Calculated properties

We ran PBEsol on a sheet of Sn2SeTe (on the lattice of Ge2SeTe) and found that its mean nearest-neighbour (NN) spacing is 2.821 angstrom, its thickness d from the bottommost to the topmost atom is 3.171 angstrom and its average distance from the Sn site to the atoms in its nearest-neighbour shell is 2.867 angstrom.
We ran r²SCAN on ordered Ga₀.₈₇₅Al₀.₁₂₅N in Cm, no. 8 and found that its mean atomic volume is 11.3 A^3/atom.